First-principles data

Formula; Space group; Functional; θD from the mean sound velocity [K]
MnFe2Ni4Ga; Amm2; PET-OMat-S (machine-learned potential); 437.0